- hexagonal Ca3CrN3 (space group P63/m): DFT (r2SCAN) interband imaginary permittivity ε″ at 3 eV 2.4, interband imaginary permittivity ε″ at 5 eV 7.5
- SrCaZr2O6 (space group Cmmm): DFT (r2SCAN) ΔE(VB1–VB2) 0.00 eV
- orthorhombic La4Co2Ag (space group Cmcm): DFT (r2SCAN) electric field gradient Vzz at Co 7.10 ×10²¹ V/m², asymmetry parameter η of the Co EFG tensor 0.86, unsigned quadrupole coupling constant (QCC) of Co 72.1 MHz, maximum cobalt nuclear quadrupole resonance (NQR) frequency 14.2 MHz, electric field gradient Vzz at Ag 3.26 ×10²¹ V/m², asymmetry parameter η of the Ag EFG tensor 0.43
- monoclinic YScAl3Si2 (space group Cm): DFT (r2SCAN) L* (CIELAB colour) 80, redness (a*) 1, yellowness (b*) -1, CIELAB chroma 2
- triclinic Co(SO4)2 (space group P1): hybrid DFT (HSE06) calculated Eg (direct) 1.13 eV
- γ-MoC: DFT (r2SCAN) resistivity × MFP, worst axis 20.6 ×10⁻¹⁶ Ω m²
- hexagonal EuNiGeH2 (space group P63/mmc): DFT (r2SCAN) net magnetic moment μ 0.00 μB/atom
- hexagonal Hf3NiCu2Al3 (space group P-62m): DFT (r2SCAN) electronic density of states at the Fermi level N(EF) 0.39 per eV per atom